At the DFT (PBEsol) level, Zr3Ru (Immm, #71) shows a density of states within about 0.2 eV of the Fermi level of 0.976 states/eV per atom, a mean Fermi velocity of 3.537 10⁵ m/s, a shear modulus (Hill average) of 57.86 GPa, a Young's modulus (Hill average) of 150.3 GPa, a Poisson's ratio (Hill average) of 0.299 and a longitudinal speed of sound in a polycrystal of 5.008 km/s.

According to B3LYP, LiMg2GaS4 (I-42m) has a theoretical band gap of 4.74 eV.